| formula | space group | case | method | result |
|---|---|---|---|---|
| PtAlSi(111) | F-43m, No. 216 | sites: 2 | RPA, on RPBE's structures | hydrogen adsorption energy in the random phase approximation -0.47 eV; CO adsorption energy (RPA) -0.51 eV; RPA relative adsorption energy E_ad(H) − E_ad(CO) 0.04 eV |
| Pd₂ZnSi | P2₁/m, No. 11 | - | r²SCAN | density 8.54 g/cm^3; energy of cohesion 4.04 eV/atom; D(E_F) 0.33 per eV per atom |
| KLiGdF₅(010) | P2₁/c, No. 14 | - | r²SCAN | E_surf 0.5 J m⁻² |
| Zr2O3 | P-4m2 | compare: mixture | RPBE against the same mixture relaxed again | RPBE energy relative to the mixture of competing phases 54 meV atom⁻¹ |
| KTl₃C₂ | Immm, No. 71 | - | a learned potential, on a structure that the potential relaxed and DFT didn't | volume after relaxation with a machine-learning interatomic potential instead of DFT 23.76 Å³/atom; MLFF formation energy E_form of the MLFF-optimised structure without DFT re-optimisation -0.045 eV/atom; MLP-predicted formation energy with respect to competing phases for a structure relaxed by the MLP only, without DFT 33 meV atom⁻¹ |
| MnTi₂O₅ | Pbam, No. 55 | - | r²SCAN | total magnetic moment per atom 0.0 μB/atom |
| HfNb₃Ge₄Sb₃Te | P4mm, No. 99 | - | GGA-PBEsol | total magnetic moment per atom 0.0 μB/atom |
| BeNiAl4O8 | R-3m | - | r2SCAN+U | volume per atom 9 Å³/atom |
| NaNbO₂(10-10) | P6₃/mmc, No. 194 | - | r²SCAN | E_surf 1.6 J m⁻² |
| CsCuSiS₃ | P2₁/c, No. 14 | - | r2SCAN+rVV10 | computed E_gap 2.6 eV |
| BaLaY₂Pt₄ | Pmmn, No. 59 | - | r²SCAN | surface energy of the most stable facet and termination 0.26 J m⁻²; electron work function for the energetically most favorable surface orientation and termination 1.78 eV |
| Bi₂S₃ | R-3m, No. 166 | neutral S vacancy, μ_S at the S-rich limit | r2SCAN+rVV10 | E_f 1.8 eV |
| AgAl₃As₂S₂ | P-4m2, No. 115 | - | HSE06 with spin-orbit coupling where it matters, at 300 K | density of states effective mass of holes calculated with the HSE06 hybrid functional 0.78 m_0 |
| CdIn2SnN4 | Pmc21 | - | r²SCAN | density 6.87 g/cm^3; E_hull (compound itself excluded from the hull) 65 meV atom⁻¹; energy of cohesion 3.51 eV/atom; D(E_F) 0.00 per eV per atom |
| Dy2O3 | P-3m1 | - | r2SCAN+rVV10 | area fraction of {0001} facets in the Wulff shape 19 % |
| BeZnP₄ | Pbca, No. 61 | - | r²SCAN | bulk modulus B 82 GPa |